SiHCl3-adsorbed α-quartz SiO2 (0001) surface, 9.7 geminal silanol groups/nm², molecularly adsorbed at 0.70 per nm² by ωB97M-V//r2SCAN+rVV10 (remark: the same calculation in r2SCAN+rVV10 missed its lab check) -> adsorbate binding energy Eb (more negative = stronger binding) -0.39 eV
HBr adsorbed on Si(100)-(2×1), with one OH and one H on each dimer, and every OH on the same side of the row, coverage 0.85 per nm², intact by rev-vdW-DF2//r2SCAN+rVV10 (remark: not checked against measurements; at best metastable, as a reacted form is lower in r2SCAN+rVV10) -> adsorbate binding energy Eb (more negative = stronger binding) -0.48 eV